[r2SCAN] ZrMo₂B₄ (Immm): average volume per atom = 10 A^3/atom